DFT results

Within r2SCAN+rVV10, PdTe2 (palladium ditelluride) (Pnma, orthorhombic) is found to have a colour parameter L* of 86, a CIE a* of 0.00, a yellowness (b*) of 2 and a C* of 3. Within r2SCAN meta-GGA, Hf6ON2 (P-31m) is found to have an O quadrupolar coupling magnitude of 0.125 MHz, a highest NQR transition frequency for O of 0.038 MHz, a Vzz(N) of -0.38 ×10²¹ V/m², a quadrupole asymmetry parameter for nitrogen of 0.00, a N quadrupolar coupling magnitude of 0.188 MHz and a highest NQR transition frequency for N of 0.141 MHz. Within r2SCAN meta-GGA, NaPd3Ge2 (Imma) is found to have a K0 of 103 GPa. Within r2SCAN meta-GGA, YTaPd2Sn2 (Pmn21) is found to have an energy spacing of the two uppermost valence bands of 0.01 eV. Within r2SCAN meta-GGA, NbPd6Bi (P4/mmm) is found to have an interband imaginary permittivity ε″ at 3 eV of 21 and an interband imaginary permittivity ε″ at 5 eV of 7.2. Sc3Zr2Al3 (Immm, orthorhombic) was studied in r2SCAN meta-GGA, where its Sc-3d N(EF) per eV per Sc atom equals 0.81, its Zr-4d N(EF) per eV per Zr atom equals 1.04 and its Al-3p N(EF) per eV per Al atom equals 0.36. Within r2SCAN meta-GGA, PaCrAl (C2/m, monoclinic) is found to have a total DOS at the Fermi energy calculated with SOC of 0.83 per eV per atom. BiTh2N2 (I4/mmm, tetragonal) was studied in r2SCAN meta-GGA, where its Th 5f orbital occupancy per atom equals 0.6, its occupied Th 5f band centre relative to EF equals -2.18 eV, its N 2p orbital occupancy per atom equals 3.8 and its occupied N 2p band centre relative to EF equals -2.87 eV.